Simulation summary

Q: What does r2SCAN meta-GGA give for the (11-20) surface plane of GeNiSr$_2$ [No. 160] (8.4 Å film)?
A: The surface energy per unit area is 0.71 J m-2.

Q: What does r2SCAN meta-GGA give for the (1 0 0) surface plane of In$_2$STe$_2$ [No. 44] (6.5 Å film)?
A: The surface energy per unit area is 0.37 J m-2.

Task: estimate the r²SCAN+SOC result for the (1 0 0) surface plane of Ag$_2$BaSn$_2$ [No. 139] (4.8 Å film).
Answer: surface energy per unit area 0.73 J m-2

Q: What does PET-OMat-S (machine-learned potential) give for the (1 0 0) surface plane of BaGePRh$_2$ [No. 107] (6.0 Å film)?
A: The surface energy per unit area is 1.08 J m-2.